| Crystal | Symmetry | Theory | Remark | Result |
|---|---|---|---|---|
| RbErSeO3Cl2 | P21/c, No. 14 | r2SCAN | 4f levels left out | band gap pressure coefficient -50.0 meV/GPa; calculated slope of Eg versus the natural logarithm of volume 1.22 eV; calculated direct band gap deformation potential ∂Eg,dir/∂ln V 1.09 eV; hydrostatic bulk modulus 24.3 GPa |
| RhMgAc2O6 | P21/c, No. 14 | r2SCAN | - | Rh 4d orbital occupancy per atom 6.9; barycentre of the filled part of the Rh 4d band referenced to the Fermi energy -3.49 eV; Ac 6d orbital occupancy per atom 1.1; barycentre of the filled part of the Ac 6d band referenced to the Fermi energy -3.62 eV; Ac 5f orbital occupancy per atom 0.4; barycentre of the filled part of the Ac 5f band referenced to the Fermi energy -3.27 eV |
| MoSc3 | Pnma, No. 62 | r2SCAN | - | average Sc Bader charge 1.17 e; average Mo Bader charge -3.50 e |
| AuCoPa | Cmcm, No. 63 | r2SCAN | - | partial DOS of Pa 6d states at EF per eV and Pa atom 0.51; partial DOS of Pa 5f states at EF per eV and Pa atom 0.96; partial DOS of Co 3d states at EF per eV and Co atom 0.30; partial DOS of Au 5d states at EF per eV and Au atom 0.051 |
| Y2LaCs3Se6 | C2/m, No. 12 | r2SCAN+rVV10 | - | average Cs Bader charge 0.77 e; average La Bader charge 1.86 e; average Y Bader charge 1.98 e; average Se Bader charge -1.36 e |
| AuNb4Ta4 | I4/mmm, No. 139 | r2SCAN | - | partial DOS of Ta 5d states at EF per eV and Ta atom 0.74; partial DOS of Nb 4d states at EF per eV and Nb atom 0.67; partial DOS of Au 5d states at EF per eV and Au atom 0.13 |
| CrAg8 | I4/mmm | r2SCAN | - | Js 0.35 T; spin polarization at EF -16 % |
| Co8CrZr3 | R3m, No. 160 | r2SCAN | - | partial DOS of Zr 4d states at EF per eV and Zr atom 0.62; partial DOS of Cr 3d states at EF per eV and Cr atom 0.44; partial DOS of Co 3d states at EF per eV and Co atom 1.06 |